Computed values

crystal; case; method; remark; initial-state zinc 1s core-electron binding energy minus its mean value in the film without defects [eV]; Zn 1s binding energy shift in the initial-state approximation, relative to the same atom without the defect [eV]
amorphous In-Ga-Zn oxide (In:Ga:Zn = 1:4:1); "Zn atom (bonded to 4 O and 1 H; to 5 O without the defect; 1.79 Å from the defect) at an O vacancy holding one H (charge +1; as H on metal; the missing O was bonded to 1 In, 1 Ga and 2 Zn; nearest metals Zn at 1.9 Å, Zn at 1.9 Å, In at 2.2 Å, Ga at 2.5 Å and Ga at 3.6 Å)"; r2SCAN; "not checked against measurements; a learned potential made the glass; without the cell's charged background, about 0.2 eV higher per unit of positive charge; with the core hole its sign may differ"; 0.78; 0.49
amorphous oxide of Ga and Zn in the atomic ratio 1:5; "Zn atom (bonded to 5 O; to 4 O without the defect; 2.31 Å from the defect) at interstitial H (charge -1; as a hydroxyl; nearest metals Zn at 2.3 Å, Zn at 2.3 Å, Ga at 2.4 Å, Zn at 2.4 Å and Zn at 2.6 Å)"; r2SCAN; "not checked against measurements; a learned potential made the glass; it may ionize in a larger cell; metals trap two of the electrons, and in HSE06 such forms are almost never as stable as charge +1; without the cell's charged background, about 0.2 eV higher per unit of positive charge; with the core hole its sign may differ"; -0.21; -0.43